r2SCAN+rVV10 gives a top Sc atom (originally bonded to 6 F) carrying 1 acac (the surface has 1 F fewer) on hexacoordinate site on the (100) face of ScF3 (1.62 nm² surface cell) a Bader charge of the Sc atom of 2.26 e, a combined Bader charge of the ligands of -0.61 e, a Δz of the Sc atom (positive outward) of -0.16 angstrom, a length of the shortest bond between Sc and a surface atom of 2.00 angstrom and a remaining surface coordination of the Sc atom, ligands excluded of 5.